Simulation summary

Q: What does PBE+D3(BJ) give for In substituting for Zr in HfZrSnSe6 (space group P3m1) (1 in 4) (remark: doubtful)?
A: The total spin moment per cell is 0.156 Bohr magnetons and the maximum spin magnetic moment on a single atom is 0.008 Bohr magnetons.

Task: estimate the GGA-PBE result for a (100)-oriented CrB-type nickel monoboride surface (t_film = 8.7 Å).
Answer: mean density of states in a window of roughly ±0.2 eV centred on E_F 0.402 states/eV per atom

Q: What does DFT-LDA give for a (10-10)-oriented hexagonal cadmium telluride surface (t_film = 12.1 Å) (remark: doubtful: it includes the strain energy of another functional's geometry)?
A: The surface energy per unit area is 0.30 J m-2.

Q: What does DFT-LDA give for a (010)-oriented m-zirconium oxide surface (t_film = 5.2 Å)?
A: The ionization potential is 4.23 eV.

Q: What does GGA-PBEsol give for a (11-20)-oriented hexagonal molybdenum phosphide surface (t_film = 11.2 Å)?
A: The mean distance to the closest neighbouring atom is 2.406 angstrom, the slab thickness d between the centres of the outermost atoms is 9.883 angstrom and the minimum atomic pair distance r_min is 2.356 angstrom.

Q: What does GGA-PBEsol give for monoclinic Pd4Si3Ge (space group #6)?
A: The atomic volume is 14.9 Å³/atom.

Q: What does GGA-PBE give for a (110)-oriented film of TlAgTiMg (roughly 10 Å in thickness, outermost Tl sites occupied by Pb)?
A: The work function φ is 3.98 eV.

Q: What does r²SCAN give for a (101)-oriented tetragonal Th3Ge2 surface (space group #127) (t_film = 3.6 Å)?
A: The work function φ is 3.50 eV.

Q: What does GGA-PBE give for trigonal Ni2CoSi6 (space group #164)?
A: The mean density of states in a window of roughly ±0.4 eV centred on E_F is 0.212 states/eV per atom.

Task: estimate the SCAN result for monoclinic ZrHfN2 (space group #6).
Answer: mean density of states in a window of roughly ±0.4 eV centred on E_F 0.301 states/eV per atom

Q: What does DFT-LDA give for a (10-10)-oriented trigonal Ti3CN2 surface (space group #164) (t_film = 5.2 Å)?
A: The calculated band-gap energy is 0.00 eV.

Q: What does DFT-LDA give for a (010)-oriented monoclinic GaIn3Sb4 surface (space group #8) (t_film = 9.3 Å)?
A: The ionization potential is 4.74 eV.

Task: estimate the vdW-DF-C09 result for a (001)-oriented monoclinic FeNi surface (space group #12) (t_film = 8.5 Å).
Answer: mean density of states in a window of roughly ±0.2 eV centred on E_F 0.896 states/eV per atom, spin polarization near E_F -61.06 % and maximum spin magnetic moment on a single atom 2.950 Bohr magnetons

Q: What does GGA-PBEsol give for the (110) surface of MnV (space group Pm-3m) (10.1 Å film) (remark: doubtful)?
A: The surface energy per unit area is 3.43 J m-2.

Task: estimate the DFT-LDA result for monoclinic NbTaO3 (space group #8).
Answer: atomic volume 11.0 Å³/atom

Task: estimate the PET-MAD-S 1.6 (machine-learned potential) result for a sodium substitutional on silver (3-fold site) in trigonal Pb2Ag5O6 (space group #162) (1-in-10 replacement).
Answer: substitution energy E_sub -2.27 eV

Task: estimate the optB86b-vdW result for orthorhombic Al4CuW (space group #67).
Answer: mean density of states in a window of roughly ±0.4 eV centred on E_F 0.455 states/eV per atom

Task: estimate the GGA-PBEsol result for a (010)-oriented orthorhombic GeSiO4 surface (space group #65) (t_film = 6.1 Å).
Answer: surface energy per unit area 0.91 J m-2

Task: estimate the GGA-PBEsol result for a bismuth substitutional on titanium (site 1 of 3) in orthorhombic Ti3NbO8 (space group #25) (1-in-6 replacement).
Answer: substitution energy E_sub 4.91 eV

Task: estimate the PBE+D3(BJ) result for a gallium substitutional on indium (site 2 of 4) in trigonal In4Se3S (space group #156) (1-in-16 replacement).
Answer: substitution energy E_sub -0.08 eV

Q: What does GGA-PBEsol give for the (010) facet of orthorhombic AlNbO4 (aluminium niobate) (space group #60) (t_film = 5.6 Å)?
A: The conduction band minimum below the vacuum level is 3.55 eV.

Q: What does GGA-PBE give for TiVSi4 (space group P2/c)?
A: The ΔH_f is -0.50 eV/atom.

Task: estimate the r²SCAN result for HfPbGeSiO8 (space group P-1).
Answer: hole effective mass m_h* harmonically averaged over directions 1.701 m_e and mixing enthalpy with respect to C2/m Hf2GeSiO8 and C2/m Pb2GeSiO8 4.818 meV atom⁻¹

Q: What does GGA-PBE give for a (010)-oriented orthorhombic MoW surface (space group #65) (t_film = 9.0 Å)?
A: The mean distance to the closest neighbouring atom is 2.679 angstrom, the slab thickness d between the centres of the outermost atoms is 6.594 angstrom and the minimum atomic pair distance r_min is 2.672 angstrom.

Q: What does WC give for monoclinic AgAuPt2 (space group #12) (remark: doubtful: it includes the strain energy of another functional's geometry)?
A: The ΔH_f is 0.00 eV/atom.

Q: What does PW91 give for tetragonal AlBN2 (space group #115) (remark: doubtful: it includes the strain energy of another functional's geometry)?
A: The mixing enthalpy with respect to F-43m BN and F-43m AlN is 333.6 meV atom⁻¹.

Task: estimate the PBE+D3(BJ) result for monoclinic MoW4S5Se5 (space group #8).
Answer: a-axis length 12.59 angstrom, lattice constant b 3.221 angstrom and lattice constant c 14.45 angstrom

Q: What does PET-OMAD-S (machine-learned potential) give for rhombohedral Mg2AsI (space group #160)?
A: The G_Hill is 9.29 GPa, the Hill-averaged Young's modulus is 24.63 GPa, the C11 is 56.12 GPa, the C12 is 31.63 GPa, the C13 is 8.50 GPa and the C33 is 27.37 GPa.

Q: What does LAK give for monoclinic W3S4Se2 (space group #8) (remark: doubtful)?
A: The electron effective mass is 0.54 m_e.

Q: What does HSE give for monoclinic MgNaBO3 (space group #15)?
A: The calculated widest band gap in the vicinity of the Fermi level is 5.663 eV and the calculated ε(lowest unoccupied) − ε(highest occupied) is 5.663 eV.

Q: What does HSE06@PBE give for the (0001) surface of beta-Si3N4 (space group P63/m) (5.8 Å film)?
A: The calculated band-gap energy is 3.68 eV.
Experimentally, bulk Si3N4 (amorphous) has a band gap of 5.0 eV (approximate value).

Task: estimate the MACE-MPA-0 (machine-learned potential) result for neutral interstitial copper in orthorhombic Ta2O5 (tantalum(V) oxide) (space group #65) (biaxially strained by +1.5% in the (001) plane, supercell of 42 atoms, tantalum-rich).
Answer: energy of formation 1.65 eV